unimolecular rate theory on r2SCAN-D4//PBE0-D3(BJ) gives gaseous Mo(PF3)6 (partial pressure 10 Pa in 100 Pa of N₂) (remark: the same calculation in ωB97M-V missed its lab check on main-group rates) a log10 of the upper limit to the total single-step unimolecular decomposition rate in s⁻¹ at 100 °C of -4.7, a log10 of the upper limit to the total single-step unimolecular decomposition rate in s⁻¹ at 200 °C of 0.7, a log10 of the upper limit to the total single-step unimolecular decomposition rate in s⁻¹ at 300 °C of 4.3, a log10 of the upper limit to the total single-step unimolecular decomposition rate in s⁻¹ at 400 °C of 6.5 and a temperature at which the maximum estimate of the total one-step unimolecular dissociation rate reaches 0.01 s⁻¹ of 145 °C.

r2SCAN+rVV10 gives Ru(0001) with 25% of its top-layer atoms replaced by Ni (remark: the added element's arrangement is assumed) a d-band centroid of outermost-layer Ni measured from the Fermi level of -1.58 eV and a d-band centroid of outermost-layer Ru measured from the Fermi level of -1.55 eV.

PBE0-D3(BJ)//ωB97X-D3(BJ) predicts that the post-reaction complex of the ligand exchange AlF₃ + AlCl₃ → AlClF₂ + AlCl₂F in the gas phase (calculated as a singlet) (remark: not checked against measurements) has a H − H(separated reactants) at 298 K of -189.6 kJ/mol.

optB88-vdW//r2SCAN+rVV10 predicts that the reaction [C4H9S]* + Ru(PhEt)(Et-chd) → [C4H9S]Ru(PhEt)* + Et-chd (Ru(PhEt)(Et-chd) = (1-ethyl-1,4-cyclohexadiene)(ethylbenzene)ruthenium) at a full inhibitor layer of butanethiol (bound by BuSH → C4H9S* + ½ H2; 5.6 per nm²) on bare TiN(100) slab (1.78 nm² supercell) (remark: not checked against measurements; from a constrained structure, not a true saddle; its electronic state is in doubt; the reference layer relaxed to a lower form) has a ΔE_TS (vs. separated reactants) of 5.91 eV and a surface reaction barrier starting from the adsorbed state of 6.63 eV.